* YRbTe2 (P6_3/mmc, No. 194): HSE06 hybrid DFT calculated least direct gap 2.92 eV
* ZrIBr (Pnnm, No. 58): HSE06 hybrid DFT calculated least direct gap 0.99 eV
* SnC2NH8I2Br (P1, No. 1): HSE06 hybrid DFT calculated least direct gap 1.33 eV
* ordered Ba0.75Sr0.25O (R3m, No. 160): HSE06 hybrid DFT calculated least direct gap 3.54 eV, density 5.76 g/cm³